r²SCAN+rVV10 gives the reaction Ge2H6(g) → GeH3* + GeH3* (dissociative adsorption) at two neighbouring rebonded atoms at a step's foot (bare Si and bare Si) on otherwise H-passivated Si(001)-2×1 surface with rebonded SB steps (4.73 nm² cell) a TS bond distance Ge-Si, shorter of the two bonds formed in the reaction of 2.74 Å, a TS bond distance Ge-Si, longer of the two bonds formed in the reaction of 3.09 Å, a R(Ge-Ge) in the transition-state geometry, bond broken of 2.53 Å and a lower bound on the imaginary frequency of the transition state of 159 cm^-1.